Ca$_6$O$_8$Ru in Fm$\bar{3}$m by r²SCAN -> magnetic moment 0.0 μB per atom
NpO$_6$RhSr in P$\bar{3}$1c by r²SCAN + spin-orbit coupling -> valence spin splitting 0.00 meV, valence spin splitting coefficient α 0.00 eV Å, conduction spin splitting 0.00 meV, conduction spin splitting coefficient α 0.00 eV Å
Li3Nd2(BO3)3 in P21/c by HSE (remark: 4f levels left out) -> calculated least direct gap 6.50 eV
YMgTe2 in Amm2 by r²SCAN+rVV10 -> magnetic moment 0.0 μB per atom
FeO$_5$Pb$_2$ in Cmcm by r²SCAN+U -> sizes of spin moments (with spin-orbit coupling, Fe) 3.88 μB
In$_2$Li$_3$ in R$\bar{3}$m by r²SCAN -> electrons per atom (filled shells, In 5s) 1.2, band centre from the Fermi level (filled shells, In 5s) -5.66 eV, electrons per atom (filled shells, In 5p) 2.7, band centre from the Fermi level (filled shells, In 5p) -2.23 eV
La$_5$O$_{12}$Os$_2$ in C2/m by HSE -> calculated band gap 1.2 eV
Ce$_2$Si$_7$ in Cmmm by r²SCAN -> unscreened plasma energy of free electrons 3.97 eV, least unscreened plasma energy over polarisations 3.62 eV, lowest plasmon 16.42 eV, plasmonic quality −ε1/ε2 at 633 nm 0.17, sunlight absorbed by an opaque piece 33 %, daylight through a 10 nm film 12 %